crystal, system, method, remark, "initial-state average ICOHP of the back bonds to Ni left unbroken, for surface Al that gains 2 added N neighbours [eV]", final-state average ICOHP of the unbroken back bonds to Ni of surface Al atoms having 2 added N neighbors [eV]
initially unpassivated NiAl(110) with nitrogen adsorbed to an areal density of 8.7 atoms/nm², simulation cell with a 0.92 nm² cross-section parallel to the surface, r²SCAN+rVV10, "a rebuilt layer, which a real surface needn't reach; from a provisional projection", -1.36, -1.52